Computed values

DFT-r2SCAN run on non-crystalline In–Ga–Zn oxide with [In]:[Ga]:[Zn] = 5:1:6, O atom (bonded to 1 Ga and 2 Zn; 3.41 Å from the defect) at an O vacancy holding one H (charge -1; as H on metal; the missing O was bonded to 4 In; nearest metals In at 1.7 Å, In at 2.2 Å, In at 2.3 Å, In at 2.6 Å and In at 3.7 Å) (remark: such values missed their lab check; a learned potential made the glass; it may ionize in a larger cell; metals trap two of the electrons, and in HSE06 such forms are almost never as stable as charge +1) finished: NQCC C_Q for ¹⁷O = 3.95 MHz, EFG tensor asymmetry = 0.64
DFT-PBEsol run on zinc blende Al0.75Sc0.25N with B on 2.08% of the cation sites, stress-free, one quasi-random Al35Sc12BN48 cell (remark: not checked against measurements) finished: ΔE vs. wurtzite (B4) = 90.8 meV per formula unit
optB88-vdW//rev-vdW-DF2 run on reaction Al(N(CH3)2)(EtCp)* → Al(N(CH3)2)* + (EtCp)* on Al/Ni-terminated NiAl(110) (remark: this method puts whole depositions too far uphill) finished: reaction energy relative to isolated adsorbed species, without coadsorbate interactions = 0.90 eV
optB86b-vdW run on 4-monolayer-thick MoSe2 film stacked AbA/BcB/CbC/AcA from bottom to top, site letters run upward through the stack, cations lowercase and anions uppercase (remark: not checked against measurements) finished: average electrostatic potential at the atoms of layer 2 relative to those of layer 1 (layers numbered from the bottom) = -41.3 mV, average electrostatic potential at the atoms of layer 3 relative to those of layer 2 (layers numbered from the bottom) = 0.0 mV, average electrostatic potential at the atoms of layer 4 relative to those of layer 3 (layers numbered from the bottom) = 41.3 mV
DFT-r2SCAN run on Pd2Zn in Pnma, r2SCAN structure, axes b < a < c finished: average carrier speed at the Fermi level = 7.49 ×10⁵ m/s
DFT-r2SCAN run on non-crystalline In–Ga–Zn oxide with [In]:[Ga]:[Zn] = 1:4:1, O atom (neighbours In at 2.01 Å (which has 5 O), In at 2.05 Å (5 O), In at 2.25 Å (5 O); 2.59 Å from the defect) at an O vacancy (charge +1; the missing O was bonded to 3 In and 1 Ga; nearest metals Ga at 1.9 Å, In at 2.3 Å, In at 2.6 Å, In at 2.6 Å and Ga at 3.2 Å) (remark: a learned potential made the glass; this form is never the stable one in HSE06) finished: s contribution to the local spin moment in the PAW sphere = 0.005 electrons, n_p↑ − n_p↓ within the atomic PAW sphere = 0.055 electrons
HSE06 on r2SCAN geometries run on amorphous InGaZnO4 cooled from the melt at 3 K/ps, O atom (bonded to 2 Ga and 2 Zn; 3.45 Å from the defect) at interstitial H (charge -1; as a hydroxyl; nearest metals Ga at 2.6 Å, Ga at 2.6 Å, Zn at 3.1 Å, Zn at 3.1 Å and Zn at 3.2 Å) (remark: such values missed their lab check; a learned potential made the glass; metals trap two of the electrons, and in HSE06 such forms are almost never as stable as charge +1; includes a lasting rearrangement of the glass) finished: NQCC C_Q for ¹⁷O = 2.93 MHz
rev-vdW-DF2 run on a-SiO2 (4.1 OH/nm²), band of the Si-O stretch of OH bonded to Si (mixed with the motion of the slab's own bonds; the higher in wavenumber of 2 such; one mode per cell) at the reacting site before the step O-H* + SiCl4 → O-SiCl3* + HCl, lateral cell size 1.5 nm² (remark: not checked against measurements; one small patch, and a learned potential made the glass) finished: infrared intensity I_⊥ (per cell, field perpendicular to the surface plane) = 48 km/mol
PBEsol ΔSCF on r2SCAN+rVV10 geometries run on clean RuAl(110) surface, N atom (bonded to O and Co, and to 2 Ru and Al of the surface) of intact adsorbed Co(CO)3(NO), θ = 1.00 nm⁻² (remark: not checked against measurements; at best metastable, as a reacted form is lower) finished: XPS chemical shift of N 1s vs. N bonded to O and Co in the free Co(CO)3(NO) molecule, corrected by adding the adsorbate-free surface's work function = -4.00 eV
ωB97M-V//ωB97X-D3(BJ) run on the gas-phase dissociation GaMe(OH)2⁻ → Ga(OH)2⁻ + CH3 (remark: not checked against measurements) finished: dissociation energy at 0 K = 1.30 eV
r2SCAN+rVV10 run on amorphous Al2O3 surface with an OH density of 7.2 nm⁻², reaction [C5H7O2]* + HfCl4 → Cl* + [C5H7O2]HfCl3* at a full inhibitor layer of acetylacetone (enol) (bound by Hacac + OH* → C5H7O2* + H2O; 3.6 per nm²), lateral cell area: 1.11 nm² (remark: not checked against measurements; an unconfirmed saddle; one patch of a glass that a learned potential made; the slab has a lower form) finished: apparent activation energy relative to the separated reactants = -0.24 eV, activation barrier from the adsorbed state = 1.35 eV
r2SCAN on PBEsol geometries run on tetragonal Al1 Ti1 in P4/mmm, no. 123, random distribution of interstitial oxygen, c = 2.9/100 per lattice site finished: DOS at E_F = 0.73 states/(eV atom)
ωB97M-V//PBE0-D3(BJ) run on gas-phase reaction HfCl3(NMe2) → HfCl3 + NMe2 (remark: not checked against measurements) finished: reaction enthalpy for bond cleavage at 298 K = 399.4 kJ/mol, reaction Gibbs free energy at 298 K and 1 bar = 347 kJ/mol, reaction Gibbs free energy at 500 K and 1 bar = 310 kJ/mol, reaction Gibbs free energy at 700 K and 1 bar = 275 kJ/mol
DFT-PBEsol run on oxygen-doped wurtzite Al0.75Sc0.25N (12.5% of the anion sites) with 4.17% compensating cation vacancies, fully relaxed, single Al34Sc12N42O6 SQS, single domain (remark: not checked against measurements) finished: piezoelectric constant e33 = 2.11 C m⁻², piezoelectric constant e31 = -0.61 C m⁻², piezoelectric constant e15 = -0.25 C m⁻², effective piezoelectric stress coefficient e31,f of a clamped film = -1.75 C m⁻²
scalar-relativistic r2SCAN run on lanthanum–hafnium neutral-atom pair in isolation, energetically most favorable electronic state identified finished: relative energy E_rel of the second-lowest vs. the lowest electronic configuration found at 1.4 Å = 0.44 eV, relative energy E_rel of the second-lowest vs. the lowest electronic configuration found at 1.5 Å = 0.07 eV, relative energy E_rel of the second-lowest vs. the lowest electronic configuration found at 1.6 Å = 0.29 eV, relative energy E_rel of the second-lowest vs. the lowest electronic configuration found at 1.8 Å = 0.23 eV, relative energy E_rel of the second-lowest vs. the lowest electronic configuration found at 2 Å = 0.14 eV, relative energy E_rel of the second-lowest vs. the lowest electronic configuration found at 2.2 Å = 0.29 eV
r2SCAN+rVV10//rev-vdW-DF2 run on O2 adsorbed on Ru(0001) precovered with 1.9 chd per nm², 1.59 nm² cell, chd: 1,3-cyclohexadiene (remark: the same calculation in rev-vdW-DF2 missed its lab check on clean surfaces; an adsorbed state may be short-lived; only a state on top of the layer, and a chemisorbed one may have been missed) finished: adsorbate binding energy (negative = attractive) = -0.24 eV
r2SCAN+rVV10 run on bare Mo(110) surface, reaction Mo(NtBu)2(NMe2)2 → C12H29MoN4* + H* (by C-H scission; Mo(NtBu)2(NMe2)2 = bis(tert-butylimido)bis(dimethylamido)molybdenum), lateral cell area: 1.54 nm² finished: C–H separation at the saddle point for the bond that breaks = 1.56 Å, lower limit on the imaginary-mode wavenumber at the TS = 1220 1/cm
PBE0-D3(BJ)//ωB97X-D3(BJ) run on gas-phase dissociative electron attachment e⁻ + YCl3(NHMe2) → YCl2(NHMe2)⁻ + Cl (remark: not checked against measurements) finished: thermochemical threshold at 0 K = 5.07 eV
transition-state theory on r2SCAN+rVV10 run on amorphous SiO2 with one OH group per six Si atoms (Si36O75H6 model), one NH3 molecule, passing through a ring of 11 Si and 11 O at one periodic cell's bottleneck, centred 2.04 Å from the nearest atom of the undisturbed structure, closest contact 2.18 Å between H of the gas and O of the glass (remark: not checked against measurements; the glass is a bond-switching model; one of the path's saddles is unconfirmed, so the barrier may be too low; a lower path may be missing; uncertain by an order of magnitude or more; a real film may be far more permeable) finished: base-10 logarithm of the gas permeability of that cell in mol/(m·s·Pa) at 200 °C in the dilute limit = -14.1, base-10 logarithm of the gas permeability of that cell in mol/(m·s·Pa) at 400 °C in the dilute limit = -14.1
harmonic transition-state theory on r2SCAN+rVV10//rev-vdW-DF2 run on NH3(ad) → NH2(ad) + H(ad) on EtCp/Ir(111) (EtCp precoverage 1.9 × 10¹⁴ cm⁻²), simulation cell of 1.61 nm² in the surface plane (remark: the same calculation in rev-vdW-DF2 missed its lab check on clean surfaces' barriers) finished: log10 of the forward rate coefficient in s⁻¹ at 200 °C = 1.2, log10 of the forward rate coefficient in s⁻¹ at 300 °C = 3.2, log10 of the forward rate coefficient in s⁻¹ at 400 °C = 4.5, log10(k_rev/s⁻¹) at 300 °C, per site at unit coverages = 6.2
transition-state theory on rev-vdW-DF2//r2SCAN+rVV10 run on amorphous Si3N4 with 4.3 NH2 and 4.3 NH per nm², reaction [C4H11O3Si]* + Mo(CO)6 → [C4H11O3Si]Mo(CO)5* + CO at a full inhibitor layer of butyltrihydroxysilane (bound by Si(nBu)(OH)3 + NH2* → SiC4H11O3* + NH3; 3.4 per nm²), 1.16 nm² cell, gas at 10 Pa (remark: not checked against measurements; from a constrained structure, not a true saddle; its edge-sharing tetrahedra may be unusually reactive; one patch of a glass that a learned potential made; the separated products may be too high; the slab has a lower form; with estimated vibrations) finished: common logarithm of the net per-site reaction rate in s⁻¹ at 150 °C, competition from other reactions ignored = -18.2, common logarithm of the net per-site reaction rate in s⁻¹ at 250 °C, competition from other reactions ignored = -14.8, common logarithm of the net per-site reaction rate in s⁻¹ at 350 °C, competition from other reactions ignored = -12.4
RPBE//rev-vdW-DF2 run on decomposition of adsorbed Ta(NH)I4 to adsorbed Ta(NH)I3 and adsorbed I on the nitrogen-terminated (10-11) face of ε-TaN (remark: a reactant or product has no intact minimum) finished: transition-state energy relative to the adsorbed reactant = 0.03 eV
PBEsol on rescaled r2SCAN geometries run on cubic Al1 Mo3 in Pm-3n, no. 223, free-standing [111] NW (diameter 0.42 nm), wire stoichiometry Al2Mo6, 8 atoms in the 1D unit cell (remark: this method missed its lab check on elements' work functions; partly reconstructed from the ideal cut) finished: work function = 3.88 eV
one-shot HSE06 on r2SCAN+rVV10 orbitals and geometries run on free-standing (101) slab of tetragonal (P42/nmc) ZrO2 with 5 cation layers, Miller indices refer to a 3.6 × 3.6 × 5.2 Å cell, 2 O per 45 Å² cell on each surface replaced by 2 F each (remark: not checked against measurements; the k-mesh can miss a band edge) finished: electron affinity from the bulk CBM, averaged over both surfaces = 4.03 eV